First-principles data

According to SG4, monoclinic NaTlSe2S [Cm] (remark: without LO-TO splitting) has a highest optical phonon frequency at Γ of 317 cm⁻¹.